Simulation summary

P2Te3 (space group R-3m)
functional: HSE06
calculated bandgap energy: 0.17 eV

InLiSi2O6 clinopyroxene, temperature: 300, mass of: Li, mass: 23.0
functional: Boltzmann equation in r2SCAN, with Li's mass set to 23
r2SCAN Boltzmann-transport lattice thermal conductivity κ_lat at 300 K, averaged over x, y and z, with the mass of one element artificially changed: 6.50 W m⁻¹ K⁻¹
lattice thermal conductivity along the most conductive direction at 300 K (BTE, r2SCAN, atomic mass of one element changed): 9.30 W m⁻¹ K⁻¹
lattice thermal conductivity along the least conductive direction at 300 K (BTE, r2SCAN, one element's atomic mass modified): 4.65 W m⁻¹ K⁻¹
ratio of maximum to minimum directional lattice thermal conductivity at 300 K from the Boltzmann transport equation with r2SCAN and an altered atomic mass for one element: 2.00
κ_lat (avg., isotopically pure, 300 K, r2SCAN-BTE, mass of one element modified): 6.55 W m⁻¹ K⁻¹
mean relative phonon linewidth at 300 K (BTE, r2SCAN, one element's mass changed): 2.14 %

orthorhombic Y3BeGe2 (yttrium beryllium germanide) (space group Pnma), (102) surface plane
functional: r2SCAN+rVV10
surface energy: 1.47 J/m^2

monoclinic Hf4ZrC4 (hafnium zirconium carbide) (space group C2/m), (101) surface plane
functional: r2SCAN
E_vac − EF: 3.35 eV

monoclinic potassium heptafluoroprotactinate(V) (K2PaF7) (space group C2/c)
functional: r2SCAN
calculated bandgap energy: 4.63 eV

Sr3Rh8B6 (space group Fmmm), (010) surface
functional: r2SCAN
surface energy: 1.51 J/m^2

InAl3N4 (space group Cm)
functional: G0W0 from r2SCAN (with r2SCAN's spin-orbit coupling added)
calculated lowest direct energy gap at the G0W0 level including spin–orbit interaction: 3.95 eV
calculated Eg,dir − Eg (G0W0+SOC): 0.00 eV

CsTe4Se2 (space group P1)
functional: r2SCAN+rVV10
magnetic moment per atom: 0.00 μB per atom